Computed values

Formula	Symmetry	Theory	Remark	Top optical phonon [cm-1]
Ga5N2PSb2	R3m	PET-MAD-S 1.6 (machine-learned potential)	without LO-TO splitting	631
GaAuAg2F6	C2/m	PET-MAD-S 1.6 (machine-learned potential)	without LO-TO splitting	548